DFT results

compound & space group & system & functional & remark & result \\
\hline
LuTl3 & Pm-3m, #221 & - & DFT (r2SCAN) & - & average Fermi velocity 7.104 10⁵ m/s \\
CoNiGeSi & P4mm & - & DFT (PBEsol) & - & average Fermi velocity 3.526 10⁵ m/s \\
cubic ReO3 & Pm-3m, #221 & +1% axial strain in the [001] direction & DFT (PBE) & - & average Fermi velocity 8.462 10⁵ m/s; strain energy per atom 2.504 meV atom⁻¹; axial stress under uniaxial loading (tensile positive) 5.782 GPa \\
CdCu2 & I4/mmm, #139 & - & DFT (PBE) & doubtful & average Fermi velocity 11.20 10⁵ m/s \\
NiAl2 & P-3m1, #164 & - & DFT (r2SCAN) & doubtful & average Fermi velocity 6.087 10⁵ m/s \\
TiS2 & P-3m1 & +3% biaxial strain in the (0001) plane & LDA (VWN) & - & average Fermi velocity 2.856 10⁵ m/s \\
γ-CuTi-type TiAg & - & (001)-plane biaxial strain: -0.75% & DFT (PBE) & doubtful & average Fermi velocity 2.513 10⁵ m/s \\
4H-Cu & - & - & LAK & doubtful & average Fermi velocity 10.86 10⁵ m/s \\
IrCoAl2 & P4/mmm, #123 & - & DFT (PBE) & doubtful & average Fermi velocity 4.587 10⁵ m/s \\
HgZn2Sn & F-43m & at 3 GPa & DFT (PBE) & - & average Fermi velocity 11.76 10⁵ m/s \\
AgGaOTe & R3m, #160 & under 2 GPa & rSCAN & doubtful & average Fermi velocity 6.614 10⁵ m/s \\
hcp Ru & - & - & DFT (PBEsol) & doubtful & average Fermi velocity 6.574 10⁵ m/s \\
InCuOTe & Pmm2, #25 & in the unit cell of ScCuOTe & PBE+U & - & average Fermi velocity 2.956 10⁵ m/s \\
AgIn & P3m1, #156 & -0.8% axial strain in the [0001] direction & DFT-LDA & - & average Fermi velocity 9.168 10⁵ m/s \\
TiGe & P6_3/mmc, #194 & - & DFT-LDA & doubtful & average Fermi velocity 3.263 10⁵ m/s \\
AuCu3-type LaPb3 & - & - & rSCAN & doubtful & average Fermi velocity 5.340 10⁵ m/s \\
InAl2 & I4/mmm, #139 & under 4 GPa & DFT (r2SCAN) & - & average Fermi velocity 13.64 10⁵ m/s \\
Hg & P6/mmm & - & PBE+D3 & - & average Fermi velocity 10.30 10⁵ m/s \\
InBSb2 & P3m1 & -1.6% biaxial strain in the (11-20) plane & PBE+D3(BJ) & - & average Fermi velocity 4.396 10⁵ m/s \\
In & I4/mmm, #139 & - & DFT (r2SCAN) & doubtful & average Fermi velocity 14.94 10⁵ m/s \\
CuSnO2 & P4mm, #99 & (001)-plane biaxial strain: -1.2% & rev-vdW-DF2 & - & average Fermi velocity 5.026 10⁵ m/s; strain energy per atom 2.956 meV atom⁻¹; half-trace of the in-plane stress tensor (compression negative) -2.550 GPa \\
delta2-MoN & - & - & SCAN & - & average Fermi velocity 7.392 10⁵ m/s \\
EuH2 & Fm-3m, #225 & - & DFT (PBEsol) & - & average Fermi velocity 1.125 10⁵ m/s; maximum local spin moment 6.491 μB; energy per atom referenced to the Pnma structure 26.67 meV atom⁻¹ \\
ZrN & P6_3/mmc, #194 & in the unit cell of NbN & DFT (PBE) & doubtful & average Fermi velocity 5.152 10⁵ m/s \\
BaPtSb & P-6m2, #187 & - & DFT (PBE) & doubtful & average Fermi velocity 4.357 10⁵ m/s \\
LaScCO & R3m, #160 & - & DFT (PBEsol) & - & average Fermi velocity 2.367 10⁵ m/s \\
hcp Co & P63/mmc & +1.2% biaxial strain in the (0001) plane & DFT (r2SCAN) & doubtful & average Fermi velocity 3.565 10⁵ m/s \\
AgInSn & Cm, #8 & (010)-plane biaxial strain: +2% & DFT (PBE) & doubtful & average Fermi velocity 9.747 10⁵ m/s; strain energy per atom 2.665 meV atom⁻¹ \\
NaCl-type InTe & - & - & LAK & doubtful & average Fermi velocity 8.732 10⁵ m/s \\
Ag & Im-3m & - & DFT (PBEsol) & - & average Fermi velocity 13.73 10⁵ m/s \\
HfRuN2 & P3m1, #156 & in the unit cell of HfNbN2 & DFT (PBEsol) & - & average Fermi velocity 2.319 10⁵ m/s \\
PtHg2 & P4/mmm, #123 & -3% axial strain in the [110] direction & WC & doubtful & average Fermi velocity 9.004 10⁵ m/s \\